Simulation summary

Crystal & Case & Method & Remark & Result \\
\hline
a 2-atom Ni cluster on Si(100)-(2×1), with one H on each dimer atom & lowest form found, including any reaction with the surface & r²SCAN+rVV10 & this method missed its lab check; an atom lies within the surface; it reacts with the surface, and a lower structure may well be missing & binding energy per atom against isolated adatoms (positive if bound) 0.02 eV; energy per atom relative to the bulk metal 0.65 eV; binding energy per atom against free atoms (positive if bound) 4.20 eV \\
4-atom aluminum cluster on an unsupported MoS2 monolayer with one out of 16 upper-layer S atoms missing & lowest form found, unreacted with the surface & r²SCAN+rVV10 & this method missed its lab check; each separated part has a vacancy of its own & binding energy per atom against isolated adatoms (positive if bound) 0.01 eV; energy to detach one atom as an isolated adatom 0.06 eV; energy to split into adsorbed clusters of 2 and 2 atoms -0.47 eV \\
cluster of 6 Ir atoms on Pt(111) & lowest form found, unreacted with the surface & r²SCAN+rVV10 & this method missed its lab check; includes a change of the slab's own moment; the program warned about an electronic state & binding energy per atom against isolated adatoms (positive if bound) 1.14 eV; energy to detach one atom as an isolated adatom 1.72 eV \\
cluster of 4 Pt atoms on Cu(111) & lowest form found, unreacted with the surface & r²SCAN+rVV10 & this method missed its lab check; a larger cell may hold a lower, longer shape & binding energy per atom against isolated adatoms (positive if bound) 0.50 eV; energy to detach one atom as an isolated adatom 0.59 eV; energy per atom relative to the bulk metal 0.88 eV; binding energy per atom against free atoms (positive if bound) 5.23 eV; energy to split into adsorbed clusters of 2 and 2 atoms 0.98 eV \\
a 2-atom Al cluster on α-cristobalite SiO2(101) with 4.9 single silanols per nm² & lowest form found, unreacted with the surface & r²SCAN+rVV10 & this method missed its lab check & binding energy per atom against isolated adatoms (positive if bound) 0.56 eV; energy to detach one atom as an isolated adatom 1.12 eV; energy per atom relative to the bulk metal 2.46 eV; binding energy per atom against free atoms (positive if bound) 1.28 eV \\
Pt2 cluster adsorbed on clean TiN(100) & lowest form found, unreacted with the surface & PBEsol & the same calculation in r2SCAN+rVV10 missed its lab check & binding energy per atom against isolated adatoms (positive if bound) 0.39 eV; energy to detach one atom as an isolated adatom 0.78 eV; energy per atom relative to the bulk metal 1.70 eV \\
adsorbed aluminum cluster of 2 atoms on single-layer WS2 & lowest form found, unreacted with the surface & PBEsol & the same calculation in r2SCAN+rVV10 missed its lab check & binding energy per atom against isolated adatoms (positive if bound) 0.27 eV; energy to detach one atom as an isolated adatom 0.53 eV; energy per atom relative to the bulk metal 2.22 eV; binding energy per atom against free atoms (positive if bound) 1.59 eV \\
cluster of 6 Au atoms on Ru(0001) & lowest form found, unreacted with the surface & RPBE & the same calculation in r2SCAN+rVV10 missed its lab check; a larger cell may hold a lower, longer shape & binding energy per atom against isolated adatoms (positive if bound) 0.00 eV; energy to detach one atom as an isolated adatom 0.04 eV; energy per atom relative to the bulk metal -0.30 eV; binding energy per atom against free atoms (positive if bound) 2.75 eV; energy to split into adsorbed clusters of 4 and 2 atoms 0.03 eV; energy to split into adsorbed clusters of 3 and 3 atoms -0.09 eV \\
Ag2 cluster adsorbed on clean GaN(10-10) & lowest form found, unreacted with the surface & PBEsol & the same calculation in r2SCAN+rVV10 missed its lab check & binding energy per atom against isolated adatoms (positive if bound) 0.59 eV; energy to detach one atom as an isolated adatom 1.18 eV; energy per atom relative to the bulk metal 0.95 eV; binding energy per atom against free atoms (positive if bound) 2.14 eV \\
6-atom Mo nucleus on F-covered α-Al2O3(0001) with an areal density of 15.3 bridging F atoms per nm² & lowest form found, unreacted with the surface & HSE06+D3(BJ)//r²SCAN+rVV10 & the same calculation in r2SCAN+rVV10 missed its lab check & binding energy per atom against isolated adatoms (positive if bound) 2.16 eV; binding energy per atom against free atoms (positive if bound) 2.48 eV; energy to split into adsorbed clusters of 4 and 2 atoms 4.26 eV \\
cluster of 4 Co atoms on Rh(111) & lowest form found, unreacted with the surface & r²SCAN+rVV10 & this method missed its lab check; the slab's magnetism may be an artefact & binding energy per atom against isolated adatoms (positive if bound) 0.39 eV; energy to detach one atom as an isolated adatom 0.56 eV; binding energy per atom against free atoms (positive if bound) 4.21 eV; energy to split into adsorbed clusters of 2 and 2 atoms 1.04 eV \\
2-atom Sb cluster on bare NiSi(010), in the setting Pnma, whose b is the shortest axis & lowest form found, including any reaction with the surface & RPBE & the same calculation in r2SCAN+rVV10 missed its lab check; may include a change of the surface itself; it reacts with the surface, and a lower structure may well be missing; the thin slab distorts; the surface is metastable, as it has a lower form & binding energy per atom against isolated adatoms (positive if bound) 0.05 eV; binding energy per atom against free atoms (positive if bound) 3.19 eV \\
cluster of 4 Co atoms on Ti(0001) & lowest form found, unreacted with the surface & RPBE & the same calculation in r2SCAN+rVV10 missed its lab check; the slab's magnetism may be an artefact; its magnetic state differs between methods & binding energy per atom against isolated adatoms (positive if bound) 0.07 eV; energy to detach one atom as an isolated adatom 0.14 eV; energy per atom relative to the bulk metal -0.04 eV; binding energy per atom against free atoms (positive if bound) 4.40 eV; energy to split into adsorbed clusters of 2 and 2 atoms 0.24 eV \\
cluster of 2 Cu atoms on W(110) & lowest form found, unreacted with the surface & r²SCAN+rVV10 & this method missed its lab check & binding energy per atom against isolated adatoms (positive if bound) 0.12 eV; energy to detach one atom as an isolated adatom 0.23 eV; energy per atom relative to the bulk metal 0.09 eV; binding energy per atom against free atoms (positive if bound) 4.04 eV \\
a 3-atom Pt cluster on bare ZrN(100) & lowest form found, unreacted with the surface & RPBE & the same calculation in r2SCAN+rVV10 missed its lab check & binding energy per atom against isolated adatoms (positive if bound) 0.22 eV; energy per atom relative to the bulk metal 0.24 eV; binding energy per atom against free atoms (positive if bound) 4.59 eV \\
a 2-atom Cu cluster on bare monoclinic HfO2(-111) & lowest form found, unreacted with the surface & HSE06+D3(BJ)//r²SCAN+rVV10 & the same calculation in r2SCAN+rVV10 missed its lab check & binding energy per atom against isolated adatoms (positive if bound) 0.79 eV; energy to detach one atom as an isolated adatom 1.58 eV; binding energy per atom against free atoms (positive if bound) 2.08 eV \\